compound, space group, theory, enthalpy of formation [eV atom⁻¹]
monoclinic Pd8BaO16, "Pc, no. 7", r²SCAN, -0.73
CsMnInCl4, P21/m, r²SCAN+U+rVV10, -1.62
AgSeH, Ama2, r²SCAN, -0.06
cubic GaAgTl2F6, "Fm-3m, no. 225", r²SCAN, -2.23